DFT results

Calculations on the Pd₂LiSb (110) surface in Fm3̄m (9.0-Å-thick slab) with PBE yield a surface energy of 0.69 J/m².
With PBE, we obtain for the (110) surface of Cs2NiF6 in Fm-3m (9.4 Å film) (remark: doubtful: it includes the strain energy of another functional's geometry) a surface energy of 0.19 J/m².
Calculations on the Ga₂NAs (112̄0) surface in P3m1 (3.6-Å-thick slab) with PBE (remark: doubtful: it includes the strain energy of another functional's geometry) yield a surface energy of 0.26 J/m².
Calculations on the NbP (110) surface in I4₁md (3.5-Å-thick slab) with PBEsol yield a surface energy of 2.41 J/m².
Calculations on the IrAl (112̄0) surface in R3̄m (5.6-Å-thick slab) with LDA yield a surface energy of 2.45 J/m².
Calculations on the SnSeS (110) surface in Imma (5.3-Å-thick slab) with r2SCAN yield a surface energy of 0.32 J/m².
Calculations on the hexagonal close-packed Ag (0001) surface (11.7-Å-thick slab) with MACE-MPA-0 (machine-learned potential) yield a surface energy of 0.70 J/m². In experiments on Ag (Fm-3m), the mean surface energy is 1.13 J/m² (solid-vapor).
With RPBE, we obtain for the (10-10) surface of wurtzite GaN in P63mc (8.3 Å film) (remark: doubtful: it includes the strain energy of another functional's geometry) a surface energy of 1.64 J/m².
Calculations on the (100) surface of Ta2Nb3WC6 in C2/m (14.1 Å film) with PBE (remark: doubtful: it includes the strain energy of another functional's geometry) yield a surface energy of 3.06 J/m².
Calculations on the ordered W₀.₅Mo₀.₅N (112̄0) surface in P3m1 (5.8-Å-thick slab) with PBE (remark: doubtful: it includes the strain energy of another functional's geometry) yield a surface energy of 1.36 J/m².
With r2SCAN, we obtain for the Ti₂ZrN₃ (101̄0) surface in P3̄m1 (8.0-Å-thick slab) a surface energy of 2.70 J/m².
Calculations on the SnNiCuAg (110) surface in F4̄3m (8.9-Å-thick slab) with PET-MAD-S 1.6 (machine-learned potential) yield a surface energy of 0.94 J/m².